DFT results

Ni6In2N (space group Fm-3m, No. 225) by SevenNet-0 (machine-learned potential) -> polycrystalline longitudinal elastic wave velocity vl 5.203 km s⁻¹, transverse acoustic velocity vT in polycrystalline form 2.162 km s⁻¹, θD from elastic constants 316.5 K
Sr3Ca3Sn10 (space group C2, No. 5) by DFT (PBEsol) -> polycrystalline longitudinal elastic wave velocity vl 3.406 km s⁻¹, transverse acoustic velocity vT in polycrystalline form 1.915 km s⁻¹, θD from elastic constants 206.8 K